the reaction CH3CH2OH* → CH2CH2OH* + H* on Ru(0001) precovered with 1.9 (MeCp) per nm², 1.59 nm² cell; r2SCAN+rVV10//rev-vdW-DF2 (remark: the same calculation in rev-vdW-DF2 missed its lab check on clean surfaces' barriers); forward barrier E_a,fwd, referenced to the adsorbed reactant: 0.92 eV; reverse reaction barrier with respect to separately adsorbed products: 1.12 eV
reaction Ni(CH2CHCH2)(Cp)* → Ni(cyclo[CCHCHCHCH])(CH2CHCH2)* + H* on Ni/Si-terminated NiSi(111) precovered with 3.5 CH3 per nm², A = 1.16 nm²; RPBE//rev-vdW-DF2 (remark: the layer rearranges into a higher form than its reference, and a lower one may exist; the barrier may be far too high, as the path may not begin at the reactant's lowest pose; the reactant is unbound in this method, so this means little); forward barrier E_a,fwd, referenced to the adsorbed reactant: 1.46 eV
surface reaction [Ir(CH3C(O)CHC(CH2)O)(acac)]_ad → [Ir(acac)]_ad + [CH3C(O)CHC(CH2)O]_ad on the (100) facet of Ir, acac: acetylacetonate; optB88-vdW//rev-vdW-DF2 (remark: the same calculation in rev-vdW-DF2 missed its lab check; the barrier may be far too high, as the path may not begin at the reactant's lowest pose); forward barrier E_a,fwd, referenced to the adsorbed reactant: 1.08 eV
the reaction Rh(cod)* → Rh* + cod* on Rh(100), cod: 1,5-cyclooctadiene; RPBE//rev-vdW-DF2 (remark: the path may rise further; only an estimate, as no saddle converged); forward barrier E_a,fwd, referenced to the adsorbed reactant: 1.83 eV
the reaction cod* → cyclo[CH2CH2CHCHCH2CHCHCH]* + H* on Pt(111), cod: 1,5-cyclooctadiene; RPBE//rev-vdW-DF2; forward barrier E_a,fwd, referenced to the adsorbed reactant: 0.73 eV; energy of the activated complex relative to the reactant in the gas phase: 0.56 eV
reaction MoH2Cp2* → MoH2(cyclo[CCHCHCHCH])(Cp)* + H* on Mo(110) precovered with 11.4 O per nm², A = 1.75 nm²; rev-vdW-DF2 (remark: this method missed its lab check on clean surfaces' barriers; an adsorbate's ring lies on the surface, and has nearly left its metal; the layer has a lower arrangement that the search missed; the barrier may be far too high, as the path may not begin at the reactant's lowest pose); forward barrier E_a,fwd, referenced to the adsorbed reactant: 0.99 eV
reaction Al(CH3CH(CH2)CH3)2(CH3O)* → Al(CH3CH(CH2)CH3)2* + CH3O* on Al-terminated D023-ZrAl3(110); r2SCAN+rVV10//rev-vdW-DF2 (remark: the same calculation in rev-vdW-DF2 missed its lab check); forward barrier E_a,fwd, referenced to the adsorbed reactant: 0.83 eV; energy of the activated complex relative to the reactant in the gas phase: -1.58 eV
dissociation of adsorbed CH3C(CH)C(CH)CH3 into adsorbed CH3C(C)C(CH)CH3 and H on the Al/Ru-terminated RuAl(110) surface; RPBE//rev-vdW-DF2; forward barrier E_a,fwd, referenced to the adsorbed reactant: 0.13 eV
the reaction Mo(HCl)(NH2)Cl4* → Mo(NH2)Cl4* + HCl* on Mo/N-terminated β-Mo2N(001); RPBE//rev-vdW-DF2; forward barrier E_a,fwd, referenced to the adsorbed reactant: 0.00 eV
the reaction Mo(CO)6* → Mo(CO)5* + CO* on Si-terminated tetragonal MoSi2(112) precovered with 4.8 H per nm², 1.65 nm² cell; optB88-vdW//rev-vdW-DF2 (remark: the same calculation in rev-vdW-DF2 missed its lab check on clean surfaces' barriers); forward barrier E_a,fwd, referenced to the adsorbed reactant: 0.73 eV
elementary step CH3CCHCCH2* + * → CH3CCHCCH* + H* on Ni2Al3(10-11) with Al termination; r2SCAN+rVV10//rev-vdW-DF2 (remark: the same calculation in rev-vdW-DF2 missed its lab check); forward barrier E_a,fwd, referenced to the adsorbed reactant: 1.12 eV
the reaction SiH3SiHSiH2* → SiH2SiH* + SiH3* on Co/Si-terminated CoSi2(110); optB88-vdW//rev-vdW-DF2 (remark: the same calculation in rev-vdW-DF2 missed its lab check; the saddle is mainly another motion than the bond's breaking); forward barrier E_a,fwd, referenced to the adsorbed reactant: 0.07 eV
reaction Hf(NH2)Cp2Cl2* → Hf(NH2)Cp2Cl* + Cl* on Hf/N-terminated HfN(100); optB88-vdW//rev-vdW-DF2 (remark: the same calculation in rev-vdW-DF2 missed its lab check; an adsorbate's ring lies on the surface, and has nearly left its metal); forward barrier E_a,fwd, referenced to the adsorbed reactant: 0.49 eV
the reaction SiI3N(CH3)2* → N(CH3)2* + SiI3* on Si-terminated Mo5Si3(110); rev-vdW-DF2 (remark: this method missed its lab check; the path may rise further; only an estimate, as no saddle converged); forward barrier E_a,fwd, referenced to the adsorbed reactant: 0.03 eV; energy of the activated complex relative to the reactant in the gas phase: -1.00 eV
the reaction NiCp(NO)* → Ni(cyclo[CCHCHCHCH])(NO)* + H* on Al/Ni-terminated NiAl(110) precovered with 2.1 CH3CH(CH2)CH3 per nm², 0.94 nm² cell; optB88-vdW//rev-vdW-DF2 (remark: the same calculation in rev-vdW-DF2 missed its lab check on clean surfaces' barriers); forward barrier E_a,fwd, referenced to the adsorbed reactant: 1.79 eV; energy of the activated complex relative to the reactant in the gas phase: -0.68 eV; transition-state destabilisation relative to the clean surface, both energies referenced to the gas (positive = less stable): -0.11 eV
SiHCl3* → SiHCl2* + Cl*, Co/Si-terminated CoSi(100), 0.6 iPr-dad nm⁻² precoverage, 1.56 nm² cell, iPr-dad: 1,4-diisopropyl-1,4-diazabutadiene; RPBE//rev-vdW-DF2; forward barrier E_a,fwd, referenced to the adsorbed reactant: 0.59 eV; reverse reaction barrier with respect to separately adsorbed products: 0.60 eV; energy of the activated complex relative to the reactant in the gas phase: 0.01 eV
reaction Cu(P(CH3)3)(acac)* → Cu(P(CH3)3)* + acac* on Al-terminated θ-CuAl2(001) precovered with 21.9 Cu per nm², 1.83 nm² cell, acac: acetylacetonate; optB88-vdW//rev-vdW-DF2 (remark: the same calculation in rev-vdW-DF2 missed its lab check on clean surfaces' barriers; the surface itself rearranges; a bond is so stretched that an adsorbate may be little more than its pieces; the layer rearranges into a lower form than its reference; an adsorbed state may be short-lived; it may split as it lands; the saddle has no imaginary mode on a rigid slab; counts from the reactant's rearranged layer; the layer is metastable); forward barrier E_a,fwd, referenced to the adsorbed reactant: 0.40 eV
bond scission in Ni(CH2CHCH2)2* yielding Ni(CH2CHCH2)(CH2CHCH)* + H* on Si-terminated NiSi2(111) after adsorption of an additional 15.6 Si atoms nm⁻², A = 1.15 nm²; RPBE//rev-vdW-DF2 (remark: the surface itself rearranges; the layer rearranges into a higher form than its reference, and a lower one may exist); forward barrier E_a,fwd, referenced to the adsorbed reactant: 1.35 eV; energy of the activated complex relative to the reactant in the gas phase: 0.81 eV; transition-state destabilisation relative to the clean surface, both energies referenced to the gas (positive = less stable): 0.91 eV